Simulation summary

Crystal  Symmetry  Functional  Remark  Result
Al2As3Ga  Cmc21  MACE-MPA-0 (machine-learned potential)  -  volume 23.6 Å³ per atom
Ba6NNa2P  P-3m1  rev-vdW-DF2  doubtful: it includes the strain energy of another functional's geometry  energy of mixing from NaBa3N and NaBa3P in the P63/mmc structure 22.93 meV/atom